First-principles data

With PET-MAD-S 1.6 (machine-learned potential), we obtain for Li2CdSiTe4 (I-42m) an elastic stiffness coefficient c44 of 15.35 GPa, a Poisson's ratio νH in the Hill approximation of 0.301, a polycrystalline P-wave velocity of 3.216 km s⁻¹, a shear sound speed (polycrystalline) of 1.716 km s⁻¹ and a θD from the mean sound velocity of 182.9 K.

Calculations on V4Al3 (I4/mmm) with PET-OMAD-S (machine-learned potential) yield an elastic stiffness coefficient c44 of 84.09 GPa and a Poisson's ratio νH in the Hill approximation of 0.316.

Calculations on Hg3S2Se (R3m) (on the lattice of Cd3S2Se) with GGA-PBEsol yield an elastic stiffness coefficient c44 of 11.42 GPa, a Poisson's ratio νH in the Hill approximation of 0.402, a polycrystalline P-wave velocity of 3.210 km s⁻¹, a shear sound speed (polycrystalline) of 1.302 km s⁻¹ and a θD from the mean sound velocity of 148.6 K.

Calculations on Nb4GaC2 (R-3m) with PET-MAD-S 1.6 (machine-learned potential) yield an elastic stiffness coefficient c44 of 67.75 GPa, a Poisson's ratio νH in the Hill approximation of 0.297, a polycrystalline P-wave velocity of 6.188 km s⁻¹, a shear sound speed (polycrystalline) of 3.327 km s⁻¹ and a θD from the mean sound velocity of 454.6 K.

Calculations on tetragonal BiZnTi (I4/mmm) with PET-MAD-S 1.6 (machine-learned potential) yield an elastic stiffness coefficient c44 of 46.82 GPa, a Poisson's ratio νH in the Hill approximation of 0.258, a polycrystalline P-wave velocity of 3.951 km s⁻¹, a shear sound speed (polycrystalline) of 2.257 km s⁻¹ and a θD from the mean sound velocity of 272.8 K.

With MACE-MPA-0 (machine-learned potential), we obtain for tetragonal Al3NiRu4 (P4/mmm) an elastic stiffness coefficient c44 of 124.4 GPa, a highest Γ-point phonon frequency of the simulation cell of 286.8 cm-1, a Poisson's ratio νH in the Hill approximation of 0.272, a polycrystalline P-wave velocity of 6.401 km s⁻¹, a shear sound speed (polycrystalline) of 3.582 km s⁻¹ and a θD from the mean sound velocity of 501.4 K.

Calculations on hexagonal CuPd5 (P-62m) with MACE-MPA-0 (machine-learned potential) yield an elastic stiffness coefficient c44 of 37.38 GPa, a Poisson's ratio νH in the Hill approximation of 0.360, a polycrystalline P-wave velocity of 4.280 km s⁻¹, a shear sound speed (polycrystalline) of 2.003 km s⁻¹ and a θD from the mean sound velocity of 271.7 K.

With MACE-MPA-0 (machine-learned potential), we obtain for rhombohedral Zn3Mg2S3Te2 (R3m) an elastic stiffness coefficient c44 of 16.12 GPa, a Poisson's ratio νH in the Hill approximation of 0.330, a polycrystalline P-wave velocity of 4.289 km s⁻¹, a shear sound speed (polycrystalline) of 2.162 km s⁻¹ and a θD from the mean sound velocity of 246.0 K.

Calculations on cubic GaCoRuZr (F-43m) with optPBE-vdW yield an elastic stiffness coefficient c44 of 80.63 GPa, a Poisson's ratio νH in the Hill approximation of 0.305, a polycrystalline P-wave velocity of 5.631 km s⁻¹, a shear sound speed (polycrystalline) of 2.983 km s⁻¹ and a θD from the mean sound velocity of 403.4 K.

Calculations on tetragonal Co2PtFeMn2 (P4mm) with MACE-MPA-0 (machine-learned potential) yield an elastic stiffness coefficient c44 of 123.5 GPa, a Poisson's ratio νH in the Hill approximation of 0.332, a polycrystalline P-wave velocity of 5.154 km s⁻¹, a shear sound speed (polycrystalline) of 2.584 km s⁻¹ and a θD from the mean sound velocity of 368.3 K.

With EAM (force field), we obtain for hexagonal AlCu2Ti (P6_3/mmc) an elastic stiffness coefficient c44 of 18.56 GPa, a Poisson's ratio νH in the Hill approximation of 0.388, a polycrystalline P-wave velocity of 4.362 km s⁻¹, a shear sound speed (polycrystalline) of 1.869 km s⁻¹ and a θD from the mean sound velocity of 252.3 K.

Calculations on hexagonal InSe (P6_3mc) with rVV10 yield an elastic stiffness coefficient c44 of 8.54 GPa and a Poisson's ratio νH in the Hill approximation of 0.295.

Calculations on tetragonal In4Au (I4_1/a) with MACE-MPA-0 (machine-learned potential) yield an elastic stiffness coefficient c44 of 7.21 GPa, a Poisson's ratio νH in the Hill approximation of 0.403, a polycrystalline P-wave velocity of 2.464 km s⁻¹, a shear sound speed (polycrystalline) of 0.994 km s⁻¹ and a θD from the mean sound velocity of 113.8 K.

Calculations on trigonal ZrNb2Ba3O9 (P-3m1) with SevenNet-0 (machine-learned potential) yield an elastic stiffness coefficient c44 of 82.02 GPa, a Poisson's ratio νH in the Hill approximation of 0.295, a polycrystalline P-wave velocity of 6.324 km s⁻¹, a shear sound speed (polycrystalline) of 3.408 km s⁻¹ and a θD from the mean sound velocity of 462.7 K.

Calculations on TlUF6 (R-3) with HISS (remark: doubtful) yield an elastic stiffness coefficient c44 of 3.54 GPa, a Poisson's ratio νH in the Hill approximation of 0.260, a polycrystalline P-wave velocity of 1.615 km s⁻¹, a shear sound speed (polycrystalline) of 0.919 km s⁻¹ and a θD from the mean sound velocity of 113.9 K.

With GGA-PBEsol, we obtain for rhombohedral Hg2Cd3Se4Te (R3m) an elastic stiffness coefficient c44 of 12.56 GPa, a Poisson's ratio νH in the Hill approximation of 0.366, a polycrystalline P-wave velocity of 3.205 km s⁻¹, a shear sound speed (polycrystalline) of 1.472 km s⁻¹ and a θD from the mean sound velocity of 159.7 K.

Calculations on tetragonal Y4CGa2 (I4/mmm) with GGA-PBEsol yield an elastic stiffness coefficient c44 of 14.44 GPa, a Poisson's ratio νH in the Hill approximation of 0.313, a polycrystalline P-wave velocity of 4.641 km s⁻¹, a shear sound speed (polycrystalline) of 2.419 km s⁻¹ and a θD from the mean sound velocity of 282.1 K.

Calculations on trigonal Zn5BeS4Te2 (P3m1) with PET-MAD-S 1.6 (machine-learned potential) yield an elastic stiffness coefficient c44 of 27.07 GPa, a Poisson's ratio νH in the Hill approximation of 0.286, a polycrystalline P-wave velocity of 4.832 km s⁻¹, a shear sound speed (polycrystalline) of 2.643 km s⁻¹ and a θD from the mean sound velocity of 315.6 K.

Calculations on tetragonal NiPd4Fe4 (I4/mmm) with MACE-MPA-0 (machine-learned potential) yield an elastic stiffness coefficient c44 of 97.33 GPa, a Poisson's ratio νH in the Hill approximation of 0.330, a polycrystalline P-wave velocity of 5.042 km s⁻¹, a shear sound speed (polycrystalline) of 2.540 km s⁻¹ and a θD from the mean sound velocity of 354.7 K.

With PET-OMAD-S+D3(BJ) (machine-learned potential), we obtain for rhombohedral HgCd6Se7 (R3m) an elastic stiffness coefficient c44 of 11.37 GPa, a Poisson's ratio νH in the Hill approximation of 0.391, a polycrystalline P-wave velocity of 3.454 km s⁻¹, a shear sound speed (polycrystalline) of 1.462 km s⁻¹ and a θD from the mean sound velocity of 163.4 K.

Calculations on rhombohedral Cd2Sn3SeTe4 (R3m) with PET-MAD-S 1.6 (machine-learned potential) yield an elastic stiffness coefficient c44 of 21.51 GPa, a Poisson's ratio νH in the Hill approximation of 0.314, a polycrystalline P-wave velocity of 3.266 km s⁻¹, a shear sound speed (polycrystalline) of 1.699 km s⁻¹ and a θD from the mean sound velocity of 182.9 K.

With PET-OMat-S (machine-learned potential), we obtain for trigonal InBP2 (P3m1) an elastic stiffness coefficient c44 of 50.85 GPa, a Poisson's ratio νH in the Hill approximation of 0.270, a theoretical Vickers hardness (Hv, empirical model) of 6.880 GPa, a polycrystalline P-wave velocity of 5.795 km s⁻¹, a shear sound speed (polycrystalline) of 3.255 km s⁻¹ and a θD from the mean sound velocity of 410.7 K.

Calculations on AuCu3-type Pd3La with rev-vdW-DF2 yield an elastic stiffness coefficient c44 of 54.53 GPa, a Poisson's ratio νH in the Hill approximation of 0.316, a polycrystalline P-wave velocity of 4.242 km s⁻¹, a shear sound speed (polycrystalline) of 2.199 km s⁻¹ and a θD from the mean sound velocity of 275.3 K.

Calculations on SnGe3Si10 (R3m) with PET-MAD-S 1.6 (machine-learned potential) yield an elastic stiffness coefficient c44 of 42.01 GPa, a Poisson's ratio νH in the Hill approximation of 0.249, a theoretical Vickers hardness (Hv, empirical model) of 7.203 GPa, a polycrystalline P-wave velocity of 6.486 km s⁻¹, a shear sound speed (polycrystalline) of 3.751 km s⁻¹ and a θD from the mean sound velocity of 445.1 K.

With SevenNet-l3i5 (machine-learned potential), we obtain for rhombohedral Cu3Se2 (R32) an elastic stiffness coefficient c44 of 18.86 GPa, a Poisson's ratio νH in the Hill approximation of 0.355, a polycrystalline P-wave velocity of 3.806 km s⁻¹, a shear sound speed (polycrystalline) of 1.806 km s⁻¹ and a θD from the mean sound velocity of 235.3 K.

Calculations on tetragonal Pt5Co (P4/mmm) with MACE-MPA-0 (machine-learned potential) yield an elastic stiffness coefficient c44 of 78.09 GPa, a Poisson's ratio νH in the Hill approximation of 0.371, a polycrystalline P-wave velocity of 4.297 km s⁻¹, a shear sound speed (polycrystalline) of 1.946 km s⁻¹ and a θD from the mean sound velocity of 264.7 K.

With PET-OMAD-S (machine-learned potential), we obtain for tetragonal AlCdMg6 (P4/mmm) an elastic stiffness coefficient c44 of 24.33 GPa, a Poisson's ratio νH in the Hill approximation of 0.303, a polycrystalline P-wave velocity of 5.007 km s⁻¹, a shear sound speed (polycrystalline) of 2.663 km s⁻¹ and a θD from the mean sound velocity of 321.6 K.

With PET-MAD-S 1.6 (machine-learned potential), we obtain for tetragonal YSi2 an elastic stiffness coefficient c44 of 25.02 GPa, a Poisson's ratio νH in the Hill approximation of 0.367, a polycrystalline P-wave velocity of 5.268 km s⁻¹, a shear sound speed (polycrystalline) of 2.415 km s⁻¹ and a θD from the mean sound velocity of 302.9 K.

With PET-OMat-S (machine-learned potential), we obtain for trigonal Al6Cu3Co (P3m1) an elastic stiffness coefficient c44 of 63.73 GPa, a Poisson's ratio νH in the Hill approximation of 0.248, a polycrystalline P-wave velocity of 6.543 km s⁻¹, a shear sound speed (polycrystalline) of 3.785 km s⁻¹ and a θD from the mean sound velocity of 513.0 K.

Calculations on Sr4Cr2C (I41/amd) with SevenNet-l3i5 (machine-learned potential) (remark: not the ground state) yield an elastic stiffness coefficient c44 of 21.09 GPa, a Poisson's ratio νH in the Hill approximation of 0.216, a polycrystalline P-wave velocity of 3.564 km s⁻¹, a shear sound speed (polycrystalline) of 2.144 km s⁻¹ and a θD from the mean sound velocity of 220.0 K.

With MACE-MPA-0 (machine-learned potential), we obtain for tetragonal WSi (P4/nmm) an elastic stiffness coefficient c44 of 166.0 GPa, a Poisson's ratio νH in the Hill approximation of 0.257, a polycrystalline P-wave velocity of 6.460 km s⁻¹, a shear sound speed (polycrystalline) of 3.693 km s⁻¹ and a θD from the mean sound velocity of 504.6 K.

With SevenNet-0 (machine-learned potential), we obtain for rhombohedral Co2Fe2Mn3 (R3m) an elastic stiffness coefficient c44 of 75.25 GPa, a Poisson's ratio νH in the Hill approximation of 0.353, a polycrystalline P-wave velocity of 6.620 km s⁻¹, a shear sound speed (polycrystalline) of 3.158 km s⁻¹ and a θD from the mean sound velocity of 479.4 K.